Calculated properties

With r2SCAN meta-GGA, we obtain for the 11 O atoms (those within 4 Å of the defect) at an O vacancy (charge +2; the missing O was bonded to 2 In and 2 Zn; nearest metals Zn at 2.1 Å, In at 2.2 Å, In at 2.4 Å, Zn at 3.1 Å and In at 3.8 Å) in non-crystalline In–Ga–Zn oxide with [In]:[Ga]:[Zn] = 3:1:1 (remark: not checked against measurements; a learned potential made the glass; without the cell's charged background, about 0.2 eV higher per unit of positive charge) a mean initial-state O 1s binding-energy shift (relative to the same atoms without the defect) of 0.18 eV.

With r2SCAN meta-GGA, we obtain for the 12 O atoms (those within 4 Å of the defect) at an O vacancy (charge 0; the missing O was bonded to 4 Zn; nearest metals Zn at 1.6 Å, Zn at 1.7 Å, Zn at 1.8 Å, Zn at 2.4 Å and Zn at 3.4 Å) in amorphous indium zinc oxide with an atomic In:Zn ratio of 1:2 (remark: not checked against measurements; a learned potential made the glass) a mean initial-state O 1s binding-energy shift (relative to the same atoms without the defect) of -0.05 eV.

With r2SCAN meta-GGA, we obtain for the 15 O atoms (those within 4 Å of the defect) at an O vacancy holding one H (charge -1; as H on metal; the missing O was bonded to 1 In, 1 Ga and 1 Zn; nearest metals Ga at 1.5 Å, In at 1.8 Å, Zn at 2.1 Å, In at 3.6 Å and In at 3.6 Å) in non-crystalline In–Ga–Zn oxide with [In]:[Ga]:[Zn] = 2:1:1 (remark: not checked against measurements; a learned potential made the glass; it may ionize in a larger cell; metals trap two of the electrons, and in HSE06 such forms are almost never as stable as charge +1; without the cell's charged background, about 0.2 eV higher per unit of positive charge) a mean initial-state O 1s binding-energy shift (relative to the same atoms without the defect) of -0.14 eV.

With r2SCAN meta-GGA, we obtain for the 17 O atoms (those within 4 Å of the defect) at an O vacancy holding two H (charge 0; as two H on metals; the missing O was bonded to 1 In and 2 Ga; nearest metals Ga at 2.0 Å, Ga at 2.1 Å, In at 2.4 Å, In at 2.9 Å and Ga at 3.6 Å) in amorphous indium gallium oxide with an atomic In:Ga ratio of 2:1 (remark: not checked against measurements; a learned potential made the glass) a mean initial-state O 1s binding-energy shift (relative to the same atoms without the defect) of -0.01 eV.

With r2SCAN meta-GGA, we obtain for the 12 O atoms (those within 4 Å of the defect) at an O vacancy holding one H (charge +1; as H on metal; the missing O was bonded to 1 In and 3 Ga; nearest metals Ga at 1.9 Å, Ga at 1.9 Å, Ga at 2.4 Å, In at 2.7 Å and Ga at 3.2 Å) in amorphous In-Ga oxide (In:Ga = 1:2) (remark: not checked against measurements; a learned potential made the glass; without the cell's charged background, about 0.2 eV higher per unit of positive charge) a mean initial-state O 1s binding-energy shift (relative to the same atoms without the defect) of 0.17 eV.

Calculations on the model's 3 O atoms bonded to three Hf and one Zn in the amorphous HfO2 in a stack of amorphous InGaZnO4 capped with amorphous HfO2 with PBEsol on HSE06 geometries (remark: atoms' shifts narrowly missed their lab check; one small model of the interface) yield a mean initial-state O 1s binding-energy shift (relative to the mean line inside the amorphous HfO2) of 0.31 eV, a lowest initial-state O 1s binding-energy shift (relative to the mean line inside the amorphous HfO2) of 0.07 eV and a highest initial-state O 1s binding-energy shift (relative to the mean line inside the amorphous HfO2) of 0.46 eV.

Calculations on the 12 O atoms (those within 4 Å of the defect) at interstitial H (charge -1; as H on metal; nearest metals Zn at 1.6 Å, Zn at 1.8 Å, Ga at 3.1 Å, Ga at 3.2 Å and Zn at 3.3 Å) in amorphous gallium zinc oxide with an atomic Ga:Zn ratio of 1:1 with r2SCAN meta-GGA (remark: not checked against measurements; a learned potential made the glass; usually not the lowest form at this charge; without the cell's charged background, about 0.2 eV higher per unit of positive charge) yield a mean initial-state O 1s binding-energy shift (relative to the same atoms without the defect) of 0.00 eV.

Calculations on the 15 non-hydroxyl O atoms (those within 4 Å of the defect) at interstitial H (charge +1; as a hydroxyl; nearest metals Ga at 2.3 Å, Ga at 2.4 Å, Ga at 2.7 Å, Ga at 3.0 Å and Ga at 3.0 Å) in non-crystalline In–Ga–Zn oxide with [In]:[Ga]:[Zn] = 1:4:1 with r2SCAN meta-GGA (remark: not checked against measurements; a learned potential made the glass; without the cell's charged background, about 0.2 eV higher per unit of positive charge) yield a mean initial-state O 1s binding-energy shift (relative to the same atoms without the defect) of 0.11 eV.

With r2SCAN meta-GGA, we obtain for the 12 non-hydroxyl O atoms (those within 4 Å of the defect) at interstitial H (charge -1; as a hydroxyl; nearest metals Zn at 2.2 Å, In at 2.3 Å, In at 2.4 Å, In at 2.6 Å and Zn at 2.7 Å) in amorphous indium zinc oxide with an atomic In:Zn ratio of 2:1 (remark: not checked against measurements; a learned potential made the glass; it may ionize in a larger cell; metals trap two of the electrons, and in HSE06 such forms are almost never as stable as charge +1; includes a lasting rearrangement of the glass; without the cell's charged background, about 0.2 eV higher per unit of positive charge) a mean initial-state O 1s binding-energy shift (relative to the same atoms without the defect) of 0.07 eV.

With r2SCAN meta-GGA, we obtain for the 12 O atoms (those within 4 Å of the defect) at an O vacancy holding one H (charge -1; as H on metal; the missing O was bonded to 4 In; nearest metals In at 2.0 Å, In at 2.3 Å, In at 2.3 Å, In at 2.3 Å and In at 3.6 Å) in amorphous indium gallium oxide with an atomic In:Ga ratio of 3:1 (remark: not checked against measurements; a learned potential made the glass; it may ionize in a larger cell; metals trap two of the electrons, and in HSE06 such forms are almost never as stable as charge +1; without the cell's charged background, about 0.2 eV higher per unit of positive charge) a mean initial-state O 1s binding-energy shift (relative to the same atoms without the defect) of -0.06 eV.

Calculations on the 14 O atoms (those within 4 Å of the defect) at an O vacancy (charge 0; the missing O was bonded to 3 Ga and 1 Zn; nearest metals Ga at 1.6 Å, Ga at 1.8 Å, Ga at 2.1 Å, Zn at 2.7 Å and Ga at 3.5 Å) in amorphous Ga-Zn oxide (Ga:Zn = 5:1) with r2SCAN meta-GGA (remark: not checked against measurements; a learned potential made the glass) yield a mean initial-state O 1s binding-energy shift (relative to the same atoms without the defect) of -0.02 eV.

With r2SCAN meta-GGA, we obtain for the 14 O atoms (those within 4 Å of the defect) at an O vacancy (charge +2; the missing O was bonded to 2 In and 1 Zn; nearest metals Zn at 2.3 Å, In at 2.3 Å, In at 2.8 Å, In at 3.1 Å and In at 3.2 Å) in non-crystalline In–Ga–Zn oxide with [In]:[Ga]:[Zn] = 2:1:3 (remark: not checked against measurements; a learned potential made the glass; without the cell's charged background, about 0.2 eV higher per unit of positive charge) a mean initial-state O 1s binding-energy shift (relative to the same atoms without the defect) of 0.04 eV.

With r2SCAN meta-GGA, we obtain for the 102 O atoms in non-crystalline In–Ga–Zn oxide with [In]:[Ga]:[Zn] = 4:1:1 (pristine structure from quench run 5) (remark: not checked against measurements; a learned potential made the glass) a mean initial-state O 1s binding-energy shift (of the 15 bonded to 2 In and 1 Ga, relative to the mean of all) of -0.04 eV, a mean initial-state O 1s binding-energy shift (of the 11 bonded to 2 In, 1 Ga and 1 Zn, relative to the mean of all) of 0.12 eV, a mean initial-state O 1s binding-energy shift (of the 4 bonded to 2 In and 1 Zn, relative to the mean of all) of -0.34 eV, a mean initial-state O 1s binding-energy shift (of the 11 bonded to 3 In, relative to the mean of all) of -0.30 eV, a mean initial-state O 1s binding-energy shift (of the 8 bonded to 3 In and 1 Ga, relative to the mean of all) of 0.17 eV and a mean initial-state O 1s binding-energy shift (of the 18 bonded to 3 In and 1 Zn, relative to the mean of all) of 0.04 eV.

With r2SCAN meta-GGA, we obtain for the 10 non-hydroxyl O atoms (those within 4 Å of the defect) at interstitial H (charge -1; as a hydroxyl; nearest metals Ga at 2.2 Å, Ga at 2.5 Å, Zn at 2.6 Å, Zn at 2.6 Å and Zn at 2.9 Å) in amorphous gallium zinc oxide with an atomic Ga:Zn ratio of 1:5 (remark: not checked against measurements; a learned potential made the glass; it may ionize in a larger cell; metals trap two of the electrons, and in HSE06 such forms are almost never as stable as charge +1; without the cell's charged background, about 0.2 eV higher per unit of positive charge) a mean initial-state O 1s binding-energy shift (relative to the same atoms without the defect) of -0.07 eV.

With r2SCAN meta-GGA, we obtain for the 20 O atoms (those within 4 Å of the defect) at an O vacancy with one H 3.3 Å away (charge -1; as H on metal; the missing O was bonded to 2 Ga and 1 Zn; the metals nearest to the vacant site are Ga at 1.6 Å, In at 2.0 Å, Ga at 2.2 Å, Zn at 3.3 Å and In at 3.7 Å) in non-crystalline In–Ga–Zn oxide with [In]:[Ga]:[Zn] = 10:1:1 (remark: not checked against measurements; a learned potential made the glass; it may ionize in a larger cell; metals trap two of the electrons, and in HSE06 such forms are almost never as stable as charge +1; includes a lasting rearrangement of the glass; without the cell's charged background, about 0.2 eV higher per unit of positive charge) a mean initial-state O 1s binding-energy shift (relative to the same atoms without the defect) of -0.04 eV.

With PBEsol on HSE06 geometries, we obtain for the model's 2 O atoms bonded to three Hf and one Si in the amorphous HfO2 in a stack of HfO2/SiO2/Si0.5Ge0.5(001) (channel strained to Si) (remark: atoms' shifts narrowly missed their lab check; one small model of the interface; the alloy is an ordered stand-in; includes this model's interface dipole) a mean initial-state O 1s binding-energy shift (relative to the mean line inside the amorphous SiO2 on the channel's upper face) of 0.59 eV, a lowest initial-state O 1s binding-energy shift (relative to the mean line inside the amorphous SiO2 on the channel's upper face) of 0.58 eV and a highest initial-state O 1s binding-energy shift (relative to the mean line inside the amorphous SiO2 on the channel's upper face) of 0.60 eV.